Simulation summary

EAM (force field) gives TaMo5 (Cmmm) (-1% isotropic strain within the (001) plane) a volume of 16 Å³ per atom.

r²SCAN predicts that InGa2P3 (I-4m2) has a volume of 22 Å³ per atom.

PET-OMat-S (machine-learned potential) gives ZrTiSi (P4/nmm) a volume of 18 Å³ per atom.

r²SCAN predicts that HfNiCu (I4mm) has a volume of 14 Å³ per atom.